HSE06 predicts that FeCoGa (space group No. 107) has a theoretical energy gap of 0.00 eV.